Computed values

Crystal & Space group & Functional & Minimum optical phonon frequency ω_min at the Γ point (imaginary modes negative) [cm^-1] \\
\hline
NbTi2VO8 & Cmm2 & PET-OMat-S (machine-learned potential) & 13.36 \\
B20 osmium monosilicide & - & r²SCAN & 125.0 \\